Calculated properties

Task: estimate the PET-MAD-S 1.6 (machine-learned potential) result for K2ScAlF4Cl4 in I4/mmm.
Answer: volume 20 Å3/atom